Simulation summary

[RPA@PBEsol//r2SCAN+rVV10] Mo(CO)6 on aminated monoclinic-phase HfO2(001), 3.8 μ₂-NH2 and 3.8 μ₂-OH per nm², coverage 0.95 per nm², intact (remark: not checked against measurements; the surface is metastable, as it has a lower form): adsorption energy (negative if bound) = -0.49 eV
[DFT (r2SCAN)] amorphous mixed oxide of indium, gallium and zinc in the atomic proportions 1:4:1, O atom (bonded to 1 In and 2 Ga at 1.81 to 2.07 Å), defect-free, quenched sample 5 (remark: such values missed their lab check; a learned potential made the glass): quadrupole coupling C_Q of ¹⁷O = 4.75 MHz, field-gradient asymmetry η = 0.40
[HISS] nitrogen vacancy near the Al2SiO5/GaN(0001) interface, 3.5 Å into the GaN from interface 2, the N face, (000-1), of GaN against Al2SiO5, at a site bonded to 4 Ga (remark: one site in one model; not converged with the cell's size; an unsure charge correction; the same calculation in HSE06 missed its lab check): effective correlation energy U (charge +2) = -0.24 eV, effective correlation energy U (charge +1) = 2.54 eV
[ωB97M-V//ωB97X-D3(BJ)] gas-phase dissociative electron attachment e⁻ + TeMe(NiPr2) → Te(NiPr2) + CH3⁻ (remark: not checked against measurements): thermochemical threshold energy at 0 K = 2.00 eV
[one-shot HSE06 on r2SCAN+rVV10 orbitals and geometries] slab model of the orthorhombic Pca21 Hf0.5Zr0.5O2 (001) surface (free-standing, 6 cation layers), polar axis c, Hf and Zr in alternate planes, 1×2 cell, with 2 × (OH⁻ added on the positive face and H⁺ added on the negative face), doped with 1 La for Hf and 1 F for O per 53 Å² cell, dopants in the outermost cation layer at the polarization's negative face (remark: not checked against measurements): solution energy (taking up hexagonal La2O3 and HF and giving off monoclinic HfO2 and H2O) = -2.687 eV per La
[DFT (r2SCAN)] β-Si3N4 in P63/m, P on Si's site next to a vacancy of N, on the N site with 3 Si neighbours at a mean 1.74 Å, net spin 1 μB at charge +1 and 0 μB at charge 0 (remark: one charge is never the lowest (negative U); such energies were too low in their lab check): vertical emission energy if radiative (electron capture at charge +1) = 3.04 eV, vertical photoionization energy (electron release from charge 0) = 4.79 eV, vertical emission energy if radiative (hole capture at charge 0) = 0.20 eV, vertical photoionization energy (hole release from charge +1) = 1.95 eV
[HISS] rock-salt magnesia, cobalt atom occupying a magnesium lattice site, net spin 3 μB at charge 0 and 2 μB at charge -1 (remark: this method missed its lab check): transition level above valence band (0/-1) = 5.71 eV, transition level below conduction band (0/-1) = 2.10 eV
[r2SCAN molecular dynamics] non-crystalline SiO2 with Si-CH3 groups at 4.1 per nm², one impact of a neutral 25 eV Kr atom, incident along the normal, on a line that passes 0.98 Å from H 1.2 Å above the top and 1.54 Å from H 1.4 Å above the top, slab at 0 K, depths below the host's highest atom, negative above it (remark: the total energy wasn't well conserved; one trajectory, not a mean; a learned potential made the glass): kinetic energy of the slab (at 50.8 fs) = 6.49 eV, kinetic energy of the slab (at 64.5 fs) = 6.26 eV, kinetic energy of the slab (at 174.6 fs) = 8.78 eV, kinetic energy of the slab (at 349.4 fs) = 7.44 eV, kinetic energy of the slab (at 489.4 fs) = 5.68 eV, kinetic energy of the slab (at 668.7 fs) = 4.50 eV
[LAK on r2SCAN geometries] amorphous mixed oxide of indium, gallium and zinc in the atomic proportions 3:1:1, O atom (bonded to 1 In and 2 Ga; 3.95 Å from the defect) at an O vacancy with one H 2.2 Å away (charge -1; as H on metal; the missing O was bonded to 4 In; the metals nearest to the vacant site are In at 1.8 Å, In at 2.0 Å, In at 2.4 Å, In at 2.6 Å and In at 3.7 Å) (remark: such values missed their lab check; a learned potential made the glass; it may ionize in a larger cell; metals trap two of the electrons, and in HSE06 such forms are almost never as stable as charge +1): quadrupole coupling C_Q of ¹⁷O = 4.70 MHz
[r2SCAN+rVV10] ZnF2 (110), ligand transfer F* + AlCl2(CH3) → Cl* + AlFCl(CH3), which hands Cl to a top Zn atom (originally bonded to 5 F), 1.65 nm² cell (remark: not checked against measurements): adsorption energy before reaction (negative if bound) = -2.77 eV, reaction energy (from the separated reactants to the separated products) = -0.49 eV
[B3LYP-D4/C-PCM] GeF3-NHGe(OH)3 cluster (model of an oxidised germanium nitride surface) at the second transition state of aqueous Ge-N cleavage by HF, 3 further explicit waters, etchant at 1 mol/L, associative path; at this point: H transfer: Ge-N distance (bond to the leaving group) = 1.887 Å, magnitude of the imaginary frequency = 424 cm-1
[DFT (r2SCAN)] Si2CN4 in Aea2, Ag on Si's site (remark: the spin is unsure): unpaired electrons (charge +2) = 1, unpaired electrons (charge +1) = 0.0, unpaired electrons (charge -2) = 1, unpaired electrons (charge -3) = 0.0, local moment on the Ag atom (charge +2, in its PAW sphere) = 0.06 μB, local moment on the Ag atom (charge -2, in its PAW sphere) = 0.36 μB
[LDA on r2SCAN+rVV10 geometries] a shorted capacitor of wurtzite Al0.67Sc0.33N (0001) between Ti-ended TiN(111) electrodes, 8 cation planes thick, ordered alloy with zigzag chains of the rarer cation, rock-salt TiN strained to fit the film, abrupt single-domain model, polarized from bottom to top, with one added H atom in the layer of cation plane 5 from the bottom, one per 55 Å², neutral cell (remark: not checked against measurements; the electrode is strained by up to 5.6%): formation energy of the added H (relative to H2 at 0 K, uncorrected) = 1.01 eV
[DFT (r2SCAN)] TiSi2 (titanium disilicide) in Fddd, interstitial rhenium (Re_{i}) diffusion, axes a < b < c: Bader charge of Re (in the lowest state) = -0.76 e, magnetic moment of Re (in the lowest state) = 0 μB, relaxation volume (in the lowest state) = 19.5 Å³, shortest Re-Si distance (in the lowest state) = 2.45 Å, shortest Re-Ti distance (in the lowest state) = 2.53 Å
[DFT-PBEsol] polar orthorhombic (Pca21) Hf0.5Zr0.5O2 with Y on 6.25% of the cation sites and W on 3.12% of the cation sites, stress-free, one quasi-random Zr15Hf14Y2WO64 cell (remark: not checked against measurements): mean optical permittivity = 5.36
[DFT (r2SCAN)] 3C-gallium(III) phosphide, palladium atom occupying a gallium lattice site, in its lowest form at each charge (remark: not checked against measurements): lowest principal value of the elastic dipole (positive if it expands the crystal) (charge -2, Fermi level at the valence band top) = -5.1 eV, middle principal value of the elastic dipole (positive if it expands the crystal) (charge -2, Fermi level at the valence band top) = 2.1 eV, highest principal value of the elastic dipole (positive if it expands the crystal) (charge -2, Fermi level at the valence band top) = 2.1 eV